Calculated properties

formula; symmetry; system; functional; remark; relative energy E_rel (reference: P-6m2 structure) [meV atom⁻¹]
L10 AuCu; -; -; LDA; doubtful: it includes the strain energy of another functional's geometry; -103.5
SiSb; No. 194; -; PBE; -; -322.9
PtAu; No. 221; -; WC; doubtful: it includes the strain energy of another functional's geometry; 73.88
GaS; No. 194; starting model isostructural with NiAs; LDA; doubtful: it includes the strain energy of another functional's geometry; 238.9
ordered Zr0.5Ti0.5Ge; No. 187; initialized in the P3m1 phase; PET-OMAD-S (machine-learned potential); -; 0.00
AlN; F-43m; -; r2SCAN+rVV10; -; -485.8
BeAl; No. 221; -; MACE-MPA-0 (machine-learned potential); -; 11.27
ordered Sr0.5Ca0.5O; No. 123; -; LDA; -; -71.20
NiCu; No. 65; -; MEAM (force field); -; 76.26
ordered In0.5Ga0.5S; No. 140; initialized in the P4/ncc phase; LDA; doubtful: it includes the strain energy of another functional's geometry; -20.59
TiTa; No. 221; -; SCAN; doubtful: it includes the strain energy of another functional's geometry; -37.89
B2 TiCu; Pm-3m; started as CsCl type; revPBE; doubtful: it includes the strain energy of another functional's geometry; -139.8
BN; No. 42; -; GFN1-xTB (tight binding); -; 0.12
TiNbN2; No. 123; -; LDA; doubtful: it includes the strain energy of another functional's geometry; -78.45
TiCo; No. 221; -; LDA; "not the ground state; doubtful: it includes the strain energy of another functional's geometry"; -363.4
SnSb; No. 216; -; PET-OMAD-S (machine-learned potential); -; 138.7